When Co4Ir2Ni3 (C2/m) is calculated with GGA-PBEsol, the energy of mixing from Ir2Ni and Co2Ni in the P-3m1 structure is 27.98 meV/atom, the Poisson's ratio (Hill average) is 0.241, the longitudinal speed of sound in a polycrystal is 5.347 km/s, the transverse speed of sound in a polycrystal is 3.121 km/s and the elastic Debye temperature is 460.1 K. We ran GGA-PBEsol on Co5IrNi3 (P31m, #157) and found that its energy of mixing from Ir2Ni and Co2Ni in the P-3m1 structure is 14.41 meV/atom, its Poisson's ratio (Hill average) is 0.277, its longitudinal speed of sound in a polycrystal is 6.027 km/s, its transverse speed of sound in a polycrystal is 3.348 km/s and its elastic Debye temperature is 501.1 K.